DFT results

Crystal, Case, Theory, d(Ga–P) for the bond to the leaving group [Å]
second intermediate in the aqueous oxidation of the Ga-P bond of Ga(OH)2(H2O)-PH2 (a cluster model of GaP) by H2O2 with H3O⁺, "3 further explicit waters, etchant at 1 mol/L, its parts already together, multistep oxidation; at this point: with the bond whole and no new group other than water on the metal after the oxidant has split", B3LYP-D4/C-PCM, 2.361
the second intermediate in the aqueous cleavage of the Ga-P bond of GaCl2(H2O)-PH2 (a cluster model of GaP) by HCl, "3 further explicit waters, etchant at 1 mol/L, its parts already together, a path on which the metal first binds the new group; at this point: with the bond whole and a new group other than water on the metal", B3LYP-D4/C-PCM, 2.592